Simulation summary

1. Sr2IrSi in Amm2: r2SCAN maximum ρλ over the transport axes 74.6 ×10⁻¹⁶ Ω m²
2. YRhIn in Pnma: r2SCAN modulus of the indium nuclear quadrupole coupling e²Qq/h 190 MHz, In NQR frequency ν_NQR (highest line) 31.5 MHz
3. K8AuI3Br4 in R-3m: r²SCAN+rVV10 K–Br nearest-neighbor distance 3.28 angstrom, K–Au nearest-neighbor distance 3.39 angstrom, K–I nearest-neighbor distance 3.45 angstrom
4. hexagonal TiWNi₆ in No. 187: r2SCAN unscreened Drude plasma energy 3.13 eV, lowest volume plasmon energy E_p 15.52 eV, total solar absorptance of an opaque surface 37 %, visible light transmission (VLT) through a 10 nm film 9 %, width of the photon-energy range with hyperbolic dispersion 0.00 eV, average interband contribution to Im(ε) in the 800–2500 nm range 40
5. tetragonal Ni₂MnAl in No. 139: r2SCAN 3d-projected local density of states at the Fermi level per eV per nickel atom 0.44, 3d-projected local density of states at the Fermi level per eV per manganese atom 0.25, 3p-projected local density of states at the Fermi level per eV per aluminum atom 0.31
6. tetragonal Ca₂Mg₂As₂O in No. 139: r2SCAN rigidity modulus 54.6 GPa, elastic modulus 130 GPa, Poisson ratio (ν) 0.19, theoretical density 3.69 g/cm3, bulk modulus under hydrostatic loading 71.0 GPa, universal elastic anisotropy (A_U) 0.21
7. Ba2Ag3Ga4Sn in P-4m2: r2SCAN width of the photon-energy range with hyperbolic dispersion 0.00 eV, average interband contribution to Im(ε) in the 800–2500 nm range 39
8. monoclinic HfTeS₄ in No. 10: r²SCAN+rVV10 Hf–S nearest-neighbor distance 2.55 angstrom, Te–S nearest-neighbor distance 2.64 angstrom
9. Sc8C3NS3 in R-3m: r2SCAN wavelength at the reflectance minimum 400 nm, reflectance R(λ_dip) 28 %
10. CePdCl6 in P-1: r²SCAN+rVV10 ΔH_f -1.62 eV per atom
11. Al4As2O9 in Pbam: HSE06 calculated band-gap energy 5.23 eV
12. Mg2ZrRh4Ge in P4/mmm: r2SCAN atomic volume 15.0 Å^3/atom
13. Ag5Zn2In2 in P-1: r2SCAN unscreened Drude plasma energy 6.93 eV, minimum unscreened plasma energy over polarizations 6.54 eV, lowest volume plasmon energy E_p 9.06 eV, plasmonic figure of merit −ε′/ε″ at 633 nm 1.4, total solar absorptance of an opaque surface 18 %, visible light transmission (VLT) through a 10 nm film 21 %
14. orthorhombic Ca₃PbPo₄ in No. 47: r²SCAN shifted to the HSE06 gap with spin–orbit coupling index of refraction for a-polarized light (589 nm) 3.30, n_b(589 nm) 1.86, refractive index for 589 nm light polarised parallel to the c-axis 3.92
15. SrIrPdIn2 in P4/nmm: r2SCAN average Bader charge of Sr 1.44 e, average Bader charge of Ir -1.47 e, average Bader charge of Pd -0.75 e, average Bader charge of In 0.39 e
16. Sr3Co2RuO9 in P1: r²SCAN+U Co–O nearest-neighbor distance 1.81 angstrom, Ru–O nearest-neighbor distance 1.90 angstrom, Sr–O nearest-neighbor distance 2.67 angstrom
17. tetragonal PdSe in No. 131: r2SCAN wavelength at the reflectance minimum 460 nm, reflectance R(λ_dip) 41 %
18. hexagonal Ag₂InGa₂ in No. 194: r2SCAN plasma energy ħω_p 6.89 eV, root mean square (RMS) electron velocity on the Fermi surface 11.1 ×10⁵ m/s, ρλ 11.9 ×10⁻¹⁶ Ω m², smallest principal plasma frequency 5.21 eV, maximum plasma frequency 7.59 eV, ρλ product along the best axis 9.82 ×10⁻¹⁶ Ω m²
19. Ba2NdPaO6 in Fm-3m: r2SCAN (remark: 4f levels left out) energy above hull (E_hull) 28 meV/atom, theoretical density 6.85 g/cm3
20. rhombohedral Rb₃Ce₃ZrSe₈ in No. 166: r²SCAN+rVV10 shifted to the HSE06 gap refractive index in the long-wavelength limit 2.13, ε_inf 4.53, refractive index at 589 nm 2.22, long-wavelength birefringence 0.153, refractive-index anisotropy at 589 nm 0.195, threshold energy for direct absorption of 1 per micrometer 2.72 eV
21. Cs3Cr2Br7 in I4/mmm: r²SCAN+U+rVV10 ΔH_f -1.54 eV per atom
22. cubic ScCoPdZn in No. 216: r2SCAN net magnetization 0.00 Bohr magnetons per atom
23. monoclinic C₁₄H₁₀ClN₃S₂ in No. 4: r²SCAN with spin–orbit coupling energy separation of the spin-split valence bands 0.00 meV, CB spin splitting 0.00 meV
24. tetragonal TaPd₁₂Zn₃ in No. 123: r2SCAN Im ε_inter at ħω = 0.5 eV 81, Im ε_inter at ħω = 0.75 eV 70, Im ε_inter at ħω = 1 eV 37, Im ε_inter at ħω = 1.25 eV 27, Im ε_inter at ħω = 1.5 eV 29, Im ε_inter at ħω = 2 eV 30